Crystal & Space group & Functional & Remark & Formation enthalpy [eV per atom] \\
\hline
trigonal Pb2 Si3 Sn3 & P3m1 & HSE & doubtful: it includes the strain energy of another functional's geometry & 0.29 \\